Computed values

- 4H-SiC (P63mc), S on C's site next to Si on C's site, 4H polytype, charge +2, on the C site with 4 Si at 1.89 Å: r2SCAN (remark: such values missed their lab check; the frozen core may make Si's shifts 10 to 20% too large) ΔEB(Si 2p) w.r.t. perfect bulk (initial-state approx., 1 atom, 1.5 Å from defect center) 0.75 eV, ΔEB(Si 2p) w.r.t. perfect bulk (initial-state approx., 1 atom, 1.6 Å from defect center) -1.94 eV, mean Si 2p BE shift vs. defect-free bulk in the initial-state approximation (2 atoms 2.7 Å from the defect centre, lower-valued of 2 groups at this distance) 0.23 eV, initial-state Si 2p core-level binding energy shift relative to the pristine crystal, averaged over 2 atoms at 2.7 Å from the defect center (higher value of 2 inequivalent site types at that distance) 1.39 eV, ΔEB(Si 2p) w.r.t. perfect bulk (initial-state approx., 1 atom, 3.5 Å from defect center) 0.07 eV, ΔEB(Si 2p) w.r.t. perfect bulk (initial-state approx., 1 atom, 3.6 Å from defect center) 1.27 eV